adsorbed HI on the Si-terminated (101̄2) surface of TaSi₂ at a preadsorbed Si coverage of 7.9 atoms nm⁻², slab cell with a surface area of 1.53 nm² by optB88-vdW//rev-vdW-DF2 (remark: the same calculation in rev-vdW-DF2 missed its lab check on clean surfaces) → adsorption energy (negative if bound) -0.42 eV, change in adsorption energy from the clean surface (positive if weaker) -0.05 eV
(2×1)-reconstructed Si(100) carrying one Br on every dimer atom, etch step (*Si)2SiBr2 + Cl(g) → (*Si)SiBr2Cl + *Si• (Cl• breaking the Si-Si back bond; once the site has reacted with 1 Br2), 1.18 nm² slab cell by RPBE//r²SCAN+rVV10 (remark: r2SCAN+rVV10 missed its lab check on barriers; includes the strain of a crowded layer; its electronic state is in doubt; one ligand starts as a bridge to another atom; other bonds change too; semilocal DFT tends to lower or remove radicals' barriers; without the halogen atom's spin-orbit coupling) → transition-state energy (relative to the separated reactants) 0.27 eV
bare (110)-oriented tantalum surface, ordered monolayer of the alkyne C12H5F17 (R-C≡CH → RCC* + ½ H2, R = 1H,1H,2H,2H-perfluorodecyl), 3.26 molecules/nm², 1 per cell by optB88-vdW on rev-vdW-DF2 geometries (remark: not checked against measurements; noisy by about 0.05 eV) → work function of the uncoated surface 4.97 eV
acid hydrolysis of the Si-O bond of Si(CH₂OH)(OH)₂-OSiH₃ by H₃O⁺ in water (cluster model of a low-k film or silane monolayer), plus 3 explicit H2O, etchant conc. 1 M, proceeding associatively by ωB97M-V/SMD//B3LYP-D4 (remark: this method missed its lab check; the change with temperature is unreliable; probably too high, as the hydronium must stay beside the bond) → Gibbs energy barrier at 80 °C (largest rise from the reactants or any minimum reached first) 91.2 kJ/mol, log10 of the Eyring rate per bond in s⁻¹ (80 °C, 1 mol/L of etchant) -0.6, Gibbs energy barrier at 160 °C (largest rise from the reactants or any minimum reached first) 107.5 kJ/mol, log10 of the Eyring rate per bond in s⁻¹ (160 °C, 1 mol/L of etchant) 0.0
TiN(111), with a full layer of NH in the places of the next N, C atom (bonded to 3 H and C; one of 3 alike) of intact adsorbed AlEt3, coverage 1.08 per nm² by RPBE ΔSCF on r²SCAN+rVV10 geometries (remark: its lab check passed, but had no case like this; an idealized termination; the hole is probably overscreened in this small cell) → core-level C 1s binding energy (from the Fermi level, calibrated to one measured line) 285.04 eV
NiSi(010) surface step SiH₂CH₂CHCH₂(ad) → SiHCH₂CHCH₂(ad) + H(ad) (Ni/Si-terminated, cell edges b < a < c) by r²SCAN+rVV10//rev-vdW-DF2 (remark: not checked against measurements) → reaction energy (each species adsorbed separately) -0.28 eV
S/Al(100) with 12.6 S atoms nm⁻² adsorbed on the originally clean surface, removal of one surface atom as Al(g), 1.27 nm² slab cell by RPBE//r²SCAN+rVV10 (remark: not checked against measurements; a rebuilt layer, which a real surface needn't reach; an upper bound) → removal energy (at the easiest site found, with any ligands taken from the surface) 3.26 eV
reaction Rh(acac)(cod)* → Rh(cyclo[CCH2CH2CHCHCH2CH2CH])(acac)* + H* on Rh(211) precovered with 4.5 Si per nm², 1.78 nm² cell, acac: acetylacetonate, cod: 1,5-cyclooctadiene by optB88-vdW//rev-vdW-DF2 (remark: the same calculation in rev-vdW-DF2 missed its lab check on clean surfaces' barriers; the clean surface was searched harder than the layer; it binds differently on the clean surface) → energy of the transition state less that on the clean surface, both relative to the gas 0.70 eV
interstitial H in amorphous In-Hf oxide (In:Hf = 5:1), mean over sites by hybrid DFT (HSE06) (remark: a learned potential made the glass; not checked against measurements; the RPA puts such levels lower in energy; some of its traps are shallow in r2SCAN, and may ionise in a larger cell) → transition level below conduction band (+1/-1) -0.67 eV, transition level below conduction band (+1/-1, after any downhill hop at each charge) -0.64 eV
wurtzite indium mononitride, titanium replacing indium (TiIn), +1 charge state, excluding phonon scattering by free carriers, isotropic average by r²SCAN + T-matrix and Boltzmann transport (remark: this method missed its lab check on dopants that give free carriers; the defect's scattering is probably a little low) → lattice thermal conductivity at 300 K (1e17 defects/cm³) 118 W/(m K), lattice thermal conductivity at 300 K (1e18 defects/cm³) 116 W/(m K), lattice thermal conductivity at 300 K (1e19 defects/cm³) 103 W/(m K), lattice thermal conductivity at 300 K (1e20 defects/cm³) 67.7 W/(m K), lattice thermal conductivity at 300 K (1e21 defects/cm³) 29.1 W/(m K)
the gas-phase ion-pair formation e⁻ + Ge(hmds)(OH) → Ge(hmds)⁺ + OH⁻ + e⁻, hmds: bis(trimethylsilyl)amido by r²SCAN-D4//ωB97X-D3(BJ) (remark: not checked against measurements) → thermochemical threshold energy at 0 K 8.39 eV
alpha-aluminum(III) oxide (space group R3̄c, no. 167), calcium–carbon complex (CaAl–CO), charge-state-specific ground-state geometry by hybrid DFT (HSE06) (remark: not checked against measurements) → relaxation volume (charge +1, Fermi level at the valence band top) 18.5 Å³, relaxation volume (charge +1, Fermi level at the conduction band bottom) 26.7 Å³, slope of the formation energy with tensile biaxial strain in the (001) plane (charge +1, Fermi level at the valence band top) -260 meV/%, slope of the formation energy with tensile strain under uniaxial stress along [100] (charge +1, Fermi level at the valence band top, minimum over orientations) -125 meV/%, slope of the formation energy with tensile strain under uniaxial stress along [100] (charge +1, Fermi level at the valence band top, maximum over orientations) -71 meV/%
solution-phase oxidation by HO₂⁻ of the Si–Si linkage in SiF₃–SiH(SiH₃)₂ (a cluster mimicking silicon, with water as solvent), 1 M etchant, +3 explicit H2O, multi-step oxidation by ωB97M-V/SMD//B3LYP-D4 (remark: this method missed its lab check; the change with temperature is unreliable; another path, with a much lower barrier, may be taken instead) → Gibbs energy barrier at 80 °C (largest rise from the reactants or any minimum reached first) 44.1 kJ/mol, log10 of the Eyring rate per bond in s⁻¹ (80 °C, 1 mol/L of etchant) 6.3
hydroxylated monoclinic HfO2(-111), with 2.3 terminal OH and 2.3 bridging OH per nm², reaction OH* + NH3 → NH2* + H2O (surface group's replacement), 1.31 nm² cell by rev-vdW-DF2//r²SCAN+rVV10 (remark: not checked against measurements) → adsorption energy before reaction (negative if bound) -1.35 eV, reaction energy (from the separated reactants to the separated products) 0.75 eV, reaction energy (from the separated reactants to the separated products, at the best site found) 0.52 eV, reaction energy (from the separated reactants to the adsorbed products, before desorption) -0.01 eV, desorption energy of the gaseous product 0.76 eV
hydroxylated m-ZrO₂(001) slab with 7.5 bridge-bonded OH per nm² of surface, C atom (in C6H17HfN2O; bonded to 3 H and N; one of 2 alike) of the adsorbed product of the step O-Hf(NEtMe)3* + H2O → O-Hf(NEtMe)2(OH)* + HNEtMe (earlier: Hf(NEtMe)4 binds at O-H and loses NEtMe as HNEtMe), θ = 0.93 nm⁻² by HSE06 ΔSCF on r²SCAN+rVV10 geometries (remark: not checked against measurements; the product may have lower forms) → core-level C 1s binding-energy shift (relative to C bonded to 3 H and N in gaseous Hf(NEtMe)4, a mean over 4 such atoms) -0.61 eV
4H-carborundum, vacancy–germanium complex (VC–GeSi), charge-state-specific ground-state geometry by DD-r²SCAN (remark: not checked against measurements) → relaxation volume (charge +1, Fermi level at the valence band top) 1.1 Å³, relaxation volume (charge +1, Fermi level at the conduction band bottom) 1.6 Å³, slope of the formation energy with tensile biaxial strain in the (001) plane (charge +1, Fermi level at the valence band top) -44 meV/%, slope of the formation energy with tensile strain under uniaxial stress along [100] (charge +1, Fermi level at the valence band top, minimum over orientations) -37 meV/%, slope of the formation energy with tensile strain under uniaxial stress along [100] (charge +1, Fermi level at the valence band top, maximum over orientations) 21 meV/%
a-InGaZnO₄ (6.9 OH/nm²), band of the rock of CH3 bonded to Ga (mixed with the Ga-O stretch of OH bonded to Ga; the lower in wavenumber of 2 such; 2 modes per cell) at the reacting site before the step O-GaMe2* + H2O → O-GaMe(OH)* + CH4 (earlier: GaMe3 binds at O-H and loses Me as CH4), 1.2 nm² per periodic cell by DFT (PBEsol) (remark: not checked against measurements; one small patch, and a learned potential made the glass; noisy force constants; rough, from few k-points) → infrared intensity (per cell, summed over both in-plane directions) 17 km/mol
Si vacancy near the interface of SiO₂ on the (112̄0) face of 4H-SiC, site coordinated to 4 C in the 4H-SiC layer, at a distance of 5.3 Å from interface 1 by hybrid DFT (HSE06) (remark: one site in one model; this method missed its lab check) → transition level above valence band of 4H-SiC (-1/-2) 2.40 eV, transition level below conduction band of 4H-SiC (-1/-2) 0.74 eV, transition level above valence band of amorphous SiO2 (-1/-2) 4.79 eV, transition level below conduction band of amorphous SiO2 (-1/-2) 2.69 eV, transition level above valence band of 4H-SiC (-2/-3) 2.75 eV, transition level below conduction band of 4H-SiC (-2/-3) 0.38 eV
adsorbed palladium cluster of 5 atoms on clean RuO₂(110), lowest in energy among the flat-lying isomers by DFT (PBEsol) (remark: the slab's magnetism may be an artefact) → shortest Pd-Pd distance within the cluster 2.51 Å, shortest distance to a surface O atom 2.05 Å, net Bader charge on the cluster 1.05 e, net Hirshfeld spin moment on the cluster 0.0 μB, adhesion energy against the free cluster frozen in this shape (positive if bound) 8.30 eV
GaN(101̄0) clean surface, reaction H2O → OH* + H* (dissociative adsorption), in-plane supercell area 0.99 nm² by r²SCAN+rVV10 (remark: not checked against measurements) → reaction energy (from the separated reactants to the product) -2.13 eV, reaction energy (from the separated reactants to the product, at the best site found) -2.49 eV
indium zinc oxide (amorphous, 1 In per 1 Zn), O atom (bonded to 2 In and 2 Zn at 1.89 to 2.58 Å), pristine structure from quench run 7 by r²SCAN with semicore states (remark: such values missed their lab check; a learned potential made the glass; the sign means little, as η is near 1) → quadrupole coupling C_Q of ¹⁷O -2.16 MHz
a single Au adatom on Cu(110) under 1.5% of biaxial tension by transition-state theory on r²SCAN+rVV10 (remark: not checked against measurements) → rate per path of hopping in the second easiest direction (25 °C) 1.6e-08 s⁻¹, rate per path of hopping in the second easiest direction (100 °C) 0.00018 s⁻¹, rate per path of hopping in the second easiest direction (250 °C) 7.1 s⁻¹, rate per path of hopping in the second easiest direction (400 °C) 2600 s⁻¹
bare Pd(111), Cl atom (in Cl2Si; bonded to Si; one of 2 alike) of reacted SiH2Cl2 (split into Cl2Si (on Pd) and 2 × H (on Pd)), coverage 0.95 per nm² by r²SCAN on r²SCAN+rVV10 geometries (remark: other products may be lower) → Bader charge of Cl (ground state) -0.72 e, Bader charge of Cl (with the core hole, counting its charge) -0.06 e, adsorbate's gain of Bader electrons with the core hole (which overstates the charge transfer) 0.72, range of the initial-state Cl 2p3/2 shifts over the like atoms (highest less lowest) 0.27 eV
amorphous In-Ga-Zn oxide (In:Ga:Zn = 1:3:6), Zn atom (bonded to 3 O; to 4 O without the defect; 2.01 Å from the defect) at an O vacancy holding one H (charge -1; as H on metal; the missing O was bonded to 1 Ga and 3 Zn; nearest metals Zn at 1.5 Å, Ga at 1.7 Å, Zn at 2.0 Å, Zn at 2.3 Å and Ga at 3.4 Å) by DFT (r2SCAN) (remark: such values missed their lab check; a learned potential made the glass; metals trap two of the electrons, and in HSE06 such forms are almost never as stable as charge +1) → quadrupole coupling C_Q of ⁶⁷Zn -16.9 MHz, field-gradient asymmetry η 0.81
N on O's site near the interface of amorphous Al2O3 on amorphous InGaZnO4, 5.2 Å into the amorphous Al2O3 from interface 2, at a site bonded to 3 Al by DFT (r2SCAN) (remark: one site in one model; one charge is only metastable; the same calculation in HSE06 missed its lab check) → transition level above valence band of amorphous InGaZnO4 (0/-1) 1.83 eV
CH2 adsorbed on Ir(111) precovered with 1.9 (Cp) per nm², 1.61 nm² cell by rev-vdW-DF2 (remark: this method missed its lab check on clean surfaces; an adsorbed state may be short-lived; the layer has a lower arrangement that the search missed; the clean surface's cell may differ in width) → change in adsorption energy from the clean surface (positive if weaker) 0.08 eV
bare β-Si₃N₄(101̄0) after 2 N → 3 O substitution at 3.0 nm⁻², recoil ejection of SiO from the surface, kick along the outward surface normal applied to SiO as a unit, bridging ligands included, 2 Si-N, 1 Si-O and 1 O-Si surface bonds, Si 0.88 Å beneath the topmost atom, 1.32 nm² supercell, T = 0 K by r²SCAN molecular dynamics (remark: not checked against measurements) → outward kinetic energy left to the SiO2 once it has escaped (estimated after a recoil of 13.9 eV) 0.23 eV, outward kinetic energy left to the SiO2 once it has escaped (estimated after a recoil of 15.09 eV) 1.36 eV, outward kinetic energy left to the SiO2 once it has escaped (estimated after a recoil of 19.75 eV) 5.39 eV
gas-phase dissociative electron attachment e⁻ + Mg(NEtMe)2 → Mg(NEtMe) + NEtMe⁻ by PBE0-D3(BJ)//ωB97X-D3(BJ) (remark: not checked against measurements) → thermochemical threshold energy at 0 K 2.29 eV
gaseous Si(nPr)(OMe), name: methoxo(propyl)silicon by binary-encounter-Bethe (BEB) theory on G0W0 levels//ωB97X-D3(BJ) (remark: not checked against measurements) → total electron-impact ionization cross section at 70 eV 17.5 Å², total electron-impact ionization cross section at 100 eV 16.8 Å², total electron-impact ionization cross section at 200 eV 13.2 Å², total electron-impact ionization cross section at 500 eV 7.66 Å², total electron-impact ionization cross section at 1000 eV 4.62 Å²
indium zinc oxide (amorphous, 5 In per 1 Zn), O atom (bonded to 3 In; to 4 In without the defect; 2.87 Å from the defect) at interstitial H (charge -1; as a hydroxyl; nearest metals In at 2.6 Å, In at 2.6 Å, In at 2.7 Å, Zn at 2.9 Å and In at 2.9 Å) by DFT (r2SCAN) (remark: such values missed their lab check; a learned potential made the glass; it may ionize in a larger cell; metals trap two of the electrons, and in HSE06 such forms are almost never as stable as charge +1; includes a lasting rearrangement of the glass) → quadrupole coupling C_Q of ¹⁷O 4.62 MHz, field-gradient asymmetry η 0.14
p(2×2) asymmetric-dimer phase of clean Si₀.₅Ge₀.₅(100), N atom (bonded to 2 C and Si, and to Si of the surface) of intact adsorbed SiMe2(NMe2)2, θ = 0.82 nm⁻² by PBEsol ΔSCF on r²SCAN+rVV10 geometries (remark: its lab check passed, but had no case like this; one random arrangement of the alloy; at best metastable, as a reacted form is lower) → core-level N 1s binding energy (from the vacuum level of the adsorbate-free surface, calibrated to one measured line) 405.14 eV
Pd2Si (space group P-62m), Ge migration by the vacancy mechanism, on Pd's site, paired with a vacancy of Pd by PBEsol on r²SCAN geometries (remark: not checked against measurements; the host rearranges differently round the pair and the lone vacancy) → solute-vacancy binding energy (positive if they attract) 0.37 eV